Computed values

crystal & space group & functional & remark & result \\
\hline
Ti2Sc & Cmcm, No. 63 & r²SCAN & With all its spins parallel, the crystal lies 15 meV per spin above this order in r2SCAN, which is far less than in the model. So its spins don't follow the model, and none of these values can be relied on & average spin moment m_s per Ti site including the moments it induces 0.65 μB \\
Ga3Co2V & P4/mmm, No. 123 & r²SCAN & With all its spins parallel, the crystal lies 45 meV per spin above this order in r2SCAN, which is far less than in the model. So its spins don't follow the model, and none of these values can be relied on & average spin moment m_s per V site including the moments it induces 1.74 μB; average spin moment m_s per Co site including the moments it induces 0.68 μB \\
VTiI6 & P-31m, No. 162 & r²SCAN+U+rVV10 & - & average spin moment m_s per V site including the moments it induces 3 μB \\
RhFeLi3O5 & P-1, No. 2 & r²SCAN+U & - & average spin moment m_s per Fe site including the moments it induces 5 μB; average spin moment m_s per Rh site including the moments it induces 1 μB \\
C8H22MnSi2 & P-1, No. 2 & r²SCAN & - & average spin moment m_s per Mn site including the moments it induces 4.77 μB \\
DyNi4Au & F-43m & r²SCAN & - & average spin moment m_s per Ni site including the moments it induces 0.34 μB \\
Cu2SrBaO4 & P4/mmm, No. 123 & r²SCAN & - & average spin moment m_s per Cu site including the moments it induces 0.54 μB \\
Sr2LaFe2O7 & I4/mmm & r²SCAN & - & average spin moment m_s per Fe site including the moments it induces 4.33 μB \\
HfCoPtZn & F-43m & r²SCAN & - & average spin moment m_s per Co site including the moments it induces 1.23 μB \\
CrAg2TlF8 & P2/m, No. 10 & r²SCAN+U & - & average spin moment m_s per Cr site including the moments it induces 3 μB \\
AuPtTi2 & P4/mmm, No. 123 & r²SCAN & - & average spin moment m_s per Ti site including the moments it induces 0.90 μB \\
CrCuSrTe3 & P2_1/m, No. 11 & r²SCAN+rVV10 & - & average spin moment m_s per Cr site including the moments it induces 3 μB \\
ZrFeNiSi2 & I-4m2 & r²SCAN & - & average spin moment m_s per Fe site including the moments it induces 1.2 μB \\
Tl2OsCl6 & I4/mmm & r²SCAN+rVV10 & - & average spin moment m_s per Os site including the moments it induces 2 μB \\
EuAl2Si2 & P-3m1 & r²SCAN+U & - & average spin moment m_s per Eu site including the moments it induces 7.01 μB \\
SrRh(BO3)2 & R-3 & r²SCAN & - & average spin moment m_s per Rh site including the moments it induces 1 μB \\